First-principles data

## Nb2Co3Al (space group P63/mmc)
PBEsol results
lowest optical phonon at the zone centre (negative if imaginary): 48.87 cm⁻¹

## La-Sc-Ni compound LaScNi4 (space group P6/mmm, #191)
vdW-DF-cx results
remark: doubtful: it includes the strain energy of another functional's geometry
formation energy: -0.3 eV per atom

## Y4Ir3Au (space group P4/mmm), Ta substituting for Y (13-fold site), 12.5% Ta
PBEsol results
density of states within about 0.4 eV of the Fermi level: 0.604 states/eV per atom

## titanium vanadium oxide Ti4VO8 (space group C2/m, #12), Mn_Ti (site 3 of 3), 1 in 8
PBEsol results
density of states within about 0.4 eV of the Fermi level: 0.470 states/eV per atom
spin polarisation near the Fermi level: 9.82 %
net spin moment of the cell: 4.535 μB
largest spin moment on one atom: 1.942 μB